Computed values

1. Cu$_{2}$O(100) at a bridging OH coverage of 5.6 nm⁻² (a proxy for the native oxide on Cu) versus amorphous SiO$_{2}$ at a surface OH coverage of 4.1 nm⁻², initial uptake of tricarbonyl(trimethylenemethane)ruthenium after the inhibitor (dimethylamino)trimethylsilane (100 Pa; a full layer wherever it stays), precursor partial pressure 10 Pa: transition-state theory on HSE06-D3(BJ)//r2SCAN+rVV10 (no better than guessing on published processes) (remark: r2SCAN+rVV10 missed its lab check on sticking probabilities; first steps on ideal surfaces, not a film's selectivity; one patch of a glass that a learned potential made; the limits are for a further step that takes 1 s or no time; the reference surface relaxed to a lower form; the slab has a lower form; this approach missed its lab check on selectivity; uptake on SiO2 is rough; uptake on oxidised Cu may be too low) log₁₀ of uptake rate on oxidized Cu over SiO$_{2}$ (lower limit, 150 °C) -11.2, log₁₀ of uptake rate on oxidized Cu over SiO$_{2}$ (lower limit, 250 °C) -9.0, upper limit of the common logarithm of the ratio of the uptake rate on oxidized copper to that on SiO$_{2}$ at 150 °C -7.3, upper limit of the common logarithm of the ratio of the uptake rate on oxidized copper to that on SiO$_{2}$ at 250 °C -5.1